SnZnNa₂SeS₃ (Cm)
functional: GGA-PBEsol
lowest optical phonon frequency at Γ (imaginary shown as negative): 58.75 cm-1